- a C dangling bond (backed by three C, a C on a Si site of the top layer) with added SH near the interface of SiO2 on the polar faces of 4H-SiC (model 4), 1.1 Å into the 4H-SiC from interface 1, the Si face, (0001), of 4H-SiC against SiO2: HISS (remark: one site in one model; a metastable level in HSE06; a lower structure may be missing; its depth differs with its charge; the same calculation in HSE06 missed its lab check) ε(+1/0) − E_VBM, 4H-SiC 0.09 eV